{"formula": "ordered Ba₀.₅Sr₀.₅O", "sg": "R3̄m", "case": "(112̄0) in-plane biaxial strain of -3.6%, no out-of-plane cell relaxation", "xc": "PBEsol", "average distance from each atom to its closest neighbor [angstrom]": 2.536, "min. Ba–1NN distance [angstrom]": 2.635, "largest Ba–ligand distance in the first coordination shell [angstrom]": 2.673}
{"formula": "TiTaSiGe", "sg": "Pmmm", "case": "(001) in-plane biaxial strain of -4.5%, no out-of-plane cell relaxation", "xc": "PBEsol", "average distance from each atom to its closest neighbor [angstrom]": 2.520, "min. Si–1NN distance [angstrom]": 2.503, "largest Si–ligand distance in the first coordination shell [angstrom]": 2.932}
{"formula": "ordered W₀.₅Mo₀.₅S₂", "case": "ultrathin sheet, both in-plane lattice constants changed by +4%", "xc": "PBE", "average distance from each atom to its closest neighbor [angstrom]": 2.442, "thickness d from the bottommost to the topmost atom [angstrom]": 3.053, "min. W–1NN distance [angstrom]": 2.436, "largest W–ligand distance in the first coordination shell [angstrom]": 2.447}
{"formula": "BiIn₃O₆", "sg": "R3", "case": "uniaxially strained by +3% along [112̄0], zero transverse strain", "xc": "PBE", "average distance from each atom to its closest neighbor [angstrom]": 2.208, "min. In–1NN distance [angstrom]": 2.163, "largest In–ligand distance in the first coordination shell [angstrom]": 2.360}
{"formula": "TiTaNbMo3", "sg": "Cmm2", "case": "+1.5% shear strain between [001] and [010]", "xc": "r2SCAN", "average distance from each atom to its closest neighbor [angstrom]": 2.723, "min. Ta–1NN distance [angstrom]": 2.746, "largest Ta–ligand distance in the first coordination shell [angstrom]": 2.815}
{"formula": "Hf₃N₂O₃", "sg": "Cmcm", "case": "uniaxially strained by -2.25% along [100], zero transverse strain", "xc": "PBEsol", "average distance from each atom to its closest neighbor [angstrom]": 2.061, "min. O–1NN distance [angstrom]": 2.049, "largest O–ligand distance in the first coordination shell [angstrom]": 2.294}
{"formula": "Pd₃Cu₃Sn₂", "sg": "R3m", "case": "constrained to the Co₃Cu₃Sn₂ lattice", "xc": "PBEsol", "average distance from each atom to its closest neighbor [angstrom]": 2.511, "mean bond length between the Pd site and its 14 nearest neighbours [angstrom]": 2.747}
{"formula": "C14 TiMn₂", "case": "(0001) in-plane biaxial strain of +2%, no out-of-plane cell relaxation", "xc": "PBE", "average distance from each atom to its closest neighbor [angstrom]": 2.497, "min. Ti–1NN distance [angstrom]": 2.786, "largest Ti–ligand distance in the first coordination shell [angstrom]": 2.951}
{"formula": "HfSnSe₂S₂", "case": "ultrathin sheet", "xc": "PBE", "average distance from each atom to its closest neighbor [angstrom]": 2.590, "thickness d from the bottommost to the topmost atom [angstrom]": 3.087, "lattice constant a [angstrom]": 3.720, "lattice constant b [angstrom]": 6.606, "mean bond length between the Hf site and its 6 nearest neighbours [angstrom]": 2.641}
{"formula": "Sn₂OF₂", "sg": "C2/m", "case": "(001) in-plane biaxial strain of +1%, no out-of-plane cell relaxation", "xc": "rev-vdW-DF2", "average distance from each atom to its closest neighbor [angstrom]": 2.135, "min. O–1NN distance [angstrom]": 2.081, "largest O–ligand distance in the first coordination shell [angstrom]": 2.127}
{"formula": "Ni2PdIn3", "sg": "Cmmm", "case": "+3% biaxial strain in the (001) plane, other dimensions held", "xc": "r2SCAN", "average distance from each atom to its closest neighbor [angstrom]": 2.701, "min. Pd–1NN distance [angstrom]": 2.753, "largest Pd–ligand distance in the first coordination shell [angstrom]": 2.787}
{"formula": "Fe₄WTeO₁₂", "sg": "Cmmm", "case": "constrained to the Fe₄TeSeO₁₂ lattice", "xc": "PBEsol", "average distance from each atom to its closest neighbor [angstrom]": 1.873, "mean bond length between the W site and its 6 nearest neighbours [angstrom]": 1.920}
{"formula": "Li₆S₂HCl", "sg": "C2", "xc": "PBEsol", "remark": "doubtful", "average distance from each atom to its closest neighbor [angstrom]": 2.110}
{"formula": "Li₂SbNbO₆", "sg": "R3̄", "case": "uniaxially strained by +1.5% along [0001], zero transverse strain", "xc": "PBEsol", "average distance from each atom to its closest neighbor [angstrom]": 1.984, "min. Li–1NN distance [angstrom]": 1.985, "largest Li–ligand distance in the first coordination shell [angstrom]": 1.985}
{"formula": "3C-silicon carbide", "case": "sheared by +2.4% between the [001] and [110] axes", "xc": "PBE", "average distance from each atom to its closest neighbor [angstrom]": 1.886, "min. Si–1NN distance [angstrom]": 1.886, "largest Si–ligand distance in the first coordination shell [angstrom]": 1.913}
{"formula": "Ge13Si", "sg": "R3m", "case": "+3% biaxial strain in the (10-10) plane, other dimensions held", "xc": "r2SCAN", "average distance from each atom to its closest neighbor [angstrom]": 2.473, "min. Si–1NN distance [angstrom]": 2.456, "largest Si–ligand distance in the first coordination shell [angstrom]": 2.487}
{"formula": "titanium dioxide (TiO₂)", "sg": "P4₂/mnm", "case": "constrained to the SnO₂ lattice", "xc": "r2SCAN", "average distance from each atom to its closest neighbor [angstrom]": 2.051, "mean bond length between the Ti site and its 6 nearest neighbours [angstrom]": 2.062}
{"formula": "M'-type yttrium tantalate", "case": "(001) in-plane biaxial strain of +2.4%, no out-of-plane cell relaxation", "xc": "PBEsol", "average distance from each atom to its closest neighbor [angstrom]": 1.992, "min. Y–1NN distance [angstrom]": 2.275, "largest Y–ligand distance in the first coordination shell [angstrom]": 2.643}
{"formula": "hawleyite (cadmium sulfide)", "case": "(001) in-plane biaxial strain of -1.5%, no out-of-plane cell relaxation", "xc": "PBE", "average distance from each atom to its closest neighbor [angstrom]": 2.543, "min. Cd–1NN distance [angstrom]": 2.543, "largest Cd–ligand distance in the first coordination shell [angstrom]": 2.543}
{"formula": "ordered SrIn₀.₈Al₀.₂", "sg": "P4/mmm", "case": "constrained to the Sr₅Cd₄Al lattice", "xc": "PBEsol", "average distance from each atom to its closest neighbor [angstrom]": 3.419, "average In-site bond length (first coordination sphere) [angstrom]": 3.585}
{"formula": "Pb₂HfTiO₆", "sg": "Pmm2", "case": "(001) in-plane biaxial strain of +1.6%, no out-of-plane cell relaxation", "xc": "PBE", "average distance from each atom to its closest neighbor [angstrom]": 2.064, "min. Pb–1NN distance [angstrom]": 2.499, "largest Pb–ligand distance in the first coordination shell [angstrom]": 2.977}
{"formula": "orthorhombic antimony selenide", "case": "(100) in-plane biaxial strain of +3%, no out-of-plane cell relaxation", "xc": "r2SCAN+D3(BJ)", "average distance from each atom to its closest neighbor [angstrom]": 2.636, "min. Se–1NN distance [angstrom]": 2.592, "largest Se–ligand distance in the first coordination shell [angstrom]": 2.838}
{"formula": "Ni2Ge", "sg": "Pnma", "case": "+1.5% biaxial strain in the (010) plane, other dimensions held", "xc": "PBE", "average distance from each atom to its closest neighbor [angstrom]": 2.410, "min. Ni–1NN distance [angstrom]": 2.393, "largest Ni–ligand distance in the first coordination shell [angstrom]": 2.890}
{"formula": "TiPtSe₄", "case": "ultrathin sheet", "xc": "PBE", "average distance from each atom to its closest neighbor [angstrom]": 2.549, "thickness d from the bottommost to the topmost atom [angstrom]": 3.058, "lattice constant a [angstrom]": 3.655, "lattice constant b [angstrom]": 6.114, "mean bond length between the Ti site and its 6 nearest neighbours [angstrom]": 2.581}